{"compound": "H-terminated diamond(111), with one H on each top C atom", "system": "ordered monolayer of the alkene C8H8 (C-H* + R-CH=CH2 → C-CH2CH2R*, R = phenyl), molecular coverage 4.56 nm⁻², 2 per periodic cell", "method": "optB88-vdW on rev-vdW-DF2 geometries", "remark": "this kind of calculation missed its lab check; such changes were mostly too negative", "ΔWF upon coating (vacuum-level offset, band bending not included) [eV]": -0.22}
{"compound": "amorphous InGaZnO_x (In/Ga/Zn molar ratio 2/3/1)", "system": "O atom (bonded to 3 In and 1 Ga; to 2 In and 1 Ga without the defect; 3.74 Å from the defect) at an O vacancy (charge 0; the missing O was bonded to 2 In, 1 Ga and 1 Zn; nearest metals Zn at 1.6 Å, Ga at 1.7 Å, In at 2.4 Å, In at 2.6 Å and In at 3.5 Å)", "method": "HSE06 on r2SCAN geometries", "remark": "such values missed their lab check; a learned potential made the glass", "NQCC C_Q for ¹⁷O [MHz]": 4.08}
{"compound": "GaN (10-10) surface, otherwise clean", "system": "reaction NH3(g) + Cl* → NH2* + HCl(g) (exchange with a surface group; the molecule's H atom bonds to the surface group's Cl atom, and the rest of the molecule stays on the surface) at a surface Ga atom, H adsorbed on a neighbouring N atom, 1.32 nm² slab cell", "method": "rev-vdW-DF2//r2SCAN+rVV10", "remark": "not checked against measurements", "adsorption energy before reaction (negative if bound) [eV]": -1.74, "overall reaction energy, from separated reactants to separated products [eV]": 1.37, "reaction energy to the adsorbed product state, referenced to the separated reactants, before desorption [eV]": 0.81, "E_des of the gaseous product [eV]": 0.56}
{"compound": "OsAl", "space_group": "Pm-3m", "system": "freestanding (111) thin film (t = 1.82 nm), 21-atomic-layer slab, Al termination on both surfaces, 300 K, current ∥ [10-1], atomic-sphere projection", "method": "r2SCAN", "fraction of the ballistic conductance carried by layer 7 from the top (Al) [%]": 0.2, "fraction of the ballistic conductance carried by layer 8 from the top (Os) [%]": 9.0, "fraction of the ballistic conductance carried by layer 9 from the top (Al) [%]": 0.2, "fraction of the ballistic conductance carried by layer 10 from the top (Os) [%]": 8.9, "fraction of the ballistic conductance carried by layer 11 from the top (Al) [%]": 0.3}